First-principles data

InSb (F-43m) with N on 6.25% of the Sb sites (9.0×10²⁰ cm⁻³), periodic array of neutral dopants, at the undoped r2SCAN+rVV10 lattice, no spin-orbit coupling
functional: LAK on r2SCAN geometries
remark: not checked against measurements; the doped cell's gap is inverted; the doped cell is a semimetal
dopant scattering potential for electrons (rms matrix element times cell volume, between states 0.96 Å⁻¹ apart and 0.72 eV from the band edge): 170 eV Å³

bixbyite In<sub>2</sub>O<sub>3</sub>, substitutional Ru impurity at the In site (Ru<sub>In</sub>), In sublattice position coordinated by 6 O atoms, mean separation 2.18 Å, total spin magnetization 3 μB (charge state +2), 2 μB (charge state +1)
functional: DD-r2SCAN
remark: the host also self-traps holes; such barriers missed their lab check, and real ones can be far lower
classical capture barrier from the configuration-coordinate curves (hole capture at charge +1): 0.38 eV
Marcus capture barrier (hole capture at charge +1): 0.35 eV

hydroxylated monoclinic ZrO2(-111), with 4.5 bridging OH per nm², C atom (bonded to 3 H and O; one of 3 alike) of intact adsorbed Si(nPr)(OMe)3, coverage 0.75 per nm²
functional: HSE06 ΔSCF on r2SCAN+rVV10 geometries
remark: its lab check passed, but had no case like this; a bond of the surface opens
core-level C 1s binding energy (from the vacuum level of the adsorbate-free surface, calibrated to one measured line): 291.75 eV

Ga single atom on pristine 1T-phase PtS<sub>2</sub> monolayer, free-standing
functional: RPBE on r2SCAN+rVV10 geometries
remark: the same calculation in r2SCAN+rVV10 missed its lab check; at its deepest site the atom has taken the place of one Pt, which it pushed off
binding energy (at its deepest site, against the free atom, positive if bound): 2.09 eV

reaction of Si(OH)(CH<sub>3</sub>)(OSiH<sub>3</sub>)<sub>2</sub> with NH<sub>2</sub>OH in water to give CH<sub>4</sub> and Si(OH)(ONH<sub>2</sub>)(OSiH<sub>3</sub>)<sub>2</sub>, un-ionized molecules at 1 M in pure water, without explicit solvation
functional: PBE0-D3(BJ)/SMD//B3LYP-D4
remark: checked against only a few measurements
Gibbs energy of reaction at 25 °C: -76.0 kJ/mol

HfZrO<sub>4</sub> (Pc), Si–N defect pair (Si<sub>Hf</sub>–N<sub>O</sub>), polar o-phase, alternating Hf/Zr (001) layers, q = +2, 4-coordinate O site, defect point group C1
functional: HSE06 at r2SCAN's lattice
bond length N-O (at the defect): 1.349 Å
mean distance from Si to 3 O neighbours (for the defect's Si): 1.647 Å

CuScP<sub>2</sub>Se<sub>6</sub> monolayer, CuInP<sub>2</sub>S<sub>6</sub> structure type, polarization up, relaxed from polar initial positions
functional: r2SCAN+rVV10
remark: not checked against measurements; another form is lower than the polar one
valence band maximum relative to the vacuum above (at Γ): -5.729 eV
conduction band minimum relative to the vacuum above (at K): -4.050 eV

the gas-phase protolysis SiH2I2 + HBr → SiH2BrI + HI
functional: transition-state theory with Eckart tunneling on r2SCAN-D4//ωB97X-D3(BJ)
remark: the same calculation in ωB97M-V missed its lab check on rates
log10 of the rate constant in cm³ molecule⁻¹ s⁻¹ (100 °C, high-pressure limit): -31.4
log10 of the rate constant in cm³ molecule⁻¹ s⁻¹ (200 °C, high-pressure limit): -27.5
log10 of the rate constant in cm³ molecule⁻¹ s⁻¹ (300 °C, high-pressure limit): -24.9
log10 of the rate constant in cm³ molecule⁻¹ s⁻¹ (400 °C, high-pressure limit): -23.0

hydrogenated amorphous silicon, with 10% H (modelled as H12Si108), reaction Si-Si + H2S → Si-SH + H-Si of one molecule with one Si-Si bond, at one 2.36 Å bond picked as typical, with the attacked Si bonded to 4 Si, and the leaving Si to 4 Si at angles of 88°, 102° and 111° to the bond
functional: PBE0-D3(BJ) on r2SCAN+rVV10 geometries
remark: not checked against measurements; a learned potential made the glass; other bonds change too; some cells of the glass have a lower form
energy of the molecule beside the bond before it reacts (relative to the free gas and the empty glass): 1.85 eV

GaN, Mn–Li defect pair (Mn<sub>Ga</sub>–Li<sub>Ga</sub>), charge +1, spin 1/2, about Cs symmetry, nucleus: Ga with 4 N at 1.93 to 2.02 Å, 3.2 Å from the atom with the most spin, mean of 2 alike
functional: r2SCAN on HSE06 geometries
remark: the ground state is unsure; may not be the lowest state of this charge; may be spin-contaminated; the isotropic part lacks core polarization; in a test radical the isotropic part was over 25% off the all-electron value
isotropic ⁶⁹Ga hyperfine coupling a: 56.8 MHz
axial ⁶⁹Ga hyperfine coupling b (A∥ = a + 2b): 4.46 MHz

gaseous acetonitrile (MeCN), C atom (bonded to N and C), free molecule
functional: all-electron r2SCAN ΔSCF on r2SCAN+rVV10 geometries
core-level C 1s binding-energy shift (relative to C bonded to 4 H in gaseous CH4): 1.92 eV

hydroxylated α-Al<sub>2</sub>O<sub>3</sub>(0001) surface with 15.3 bridging OH groups per nm², Co atom (in C5H5Co; bonded to 5 C, and to 3 O of the surface) of the adsorbed product of the step O-H* + CoCp2 → O-Co(C5H5)* + CpH, coverage 0.73 × 10¹⁴ cm⁻²
functional: HSE06 ΔSCF on r2SCAN+rVV10 geometries
remark: not checked against measurements; the program warned about the relaxation's electronic state; the product may have lower forms; less sure, as electrons probably drifted into a level that the hole pulls down; about the mean of a spin-split line; functionals disagree widely; less sure for a transition metal in a compound
core-level Co 2p3/2 binding-energy shift (relative to Co bonded to 7 C in gaseous CoCp(CO)2): -1.25 eV

H_i in the interfacial region of Al<sub>2</sub>O<sub>3</sub> on Si(001), 0.0 Å into the amorphous Al2O3 from interface 2, the lower (001) face of Si against Al2O3, bonded to 1 Si at charge +1, bonded to 1 Si at charge -1
functional: TASK
remark: one site in one model; one charge is only metastable; the same calculation in HSE06 missed its lab check
transition level above valence band of Si (+1/-1): -0.10 eV

bare bixbyite Y2O3(111), reaction Y* + In(CH3)3(g) → [1 In in Y's place]* + Y(CH3)3(g) at a top Y atom (originally bonded to 5 O), 1.94 nm² cell
functional: HSE06-D3(BJ)//r2SCAN+rVV10
remark: not checked against measurements
reaction energy of the conversion: 5.30 eV

cyclo[C(O)CH<sub>2</sub>CH<sub>2</sub>CHCHCH<sub>2</sub>CH<sub>2</sub>CH]* → cyclo[C(O)CH<sub>2</sub>CH<sub>2</sub>CCHCH<sub>2</sub>CH<sub>2</sub>CH]* + H* on Pt(111)
functional: r2SCAN+rVV10//rev-vdW-DF2
remark: the same calculation in rev-vdW-DF2 missed its lab check
activation barrier from the adsorbed reactant: 0.61 eV

tetragonal SrTiO<sub>3</sub>, substitutional Ag impurity at the Ti site (Ag<sub>Ti</sub>), charge -1, spin 1, about C1 symmetry, nucleus: Sr with 12 O at 2.60 to 2.98 Å, 3.37 Å from the atom with the most spin, mean of 4 alike
functional: DD-PBE0 on HSE06 geometries
remark: some of the distortion may be the host's own; the isotropic part lacks core polarization
isotropic ⁸⁷Sr hyperfine coupling a: 0.55 MHz
axial ⁸⁷Sr hyperfine coupling b (A∥ = a + 2b): -0.02 MHz